Computed values

With r2SCAN meta-GGA, we obtain for AlB3Sb2As2 (space group Pm) an E_mix (ref. B2SbAs and Al2SbAs, both R3m) of 198.8 meV atom⁻¹.